| Formula | Symmetry | System | Theory | Density of states within about 0.2 eV of the Fermi level [states/eV per atom] |
|---|---|---|---|---|
| lutetium nickel borocarbide (LuNi2B2C) | I4/mmm | (100) face, 6.8-Å-thick slab | r²SCAN | 0.440 |